First-principles data

B4P3As in I-42m, -3% uniaxial strain along [001] by GW (G₀W₀@HSE06) -> calculated E_g (direct) 1.709 eV
K4CdAsP in No. 160, constrained to the K4ZnAsP lattice by HSE06@PBE -> calculated E_g (direct) 1.580 eV